Calculations on an O atom (bonded to 2 Ga and 1 Zn at 1.82 to 1.96 Å) in low-density a-InGaZnO₄ model with ρ = 5.53 g·cm⁻³ (defect-free, quenched sample 5) with r²SCAN (remark: such values missed their lab check; a learned potential made the glass) yield a C_Q (e²qQ/h) of ¹⁷O of 5.14 MHz and a η_Q of 0.60.